Computed values

formula & space group & theory & result \\
\hline
ScCrO3 & R-3 & r²SCAN+U & magnetic moment 0.00 μB per atom \\
VCuZn2Ga2 & #129 & DFT (r2SCAN) & shear modulus 73 GPa; Young's modulus 184 GPa \\
BaCrCoP2 & I-4m2 & DFT (r2SCAN) & density 5.34 g/cm³; cohesive energy 4.26 eV/atom; states at Fermi level 0.402 per eV per atom \\
NaMnO3 & #148 & r²SCAN+U & volume 11.2 Å³ per atom \\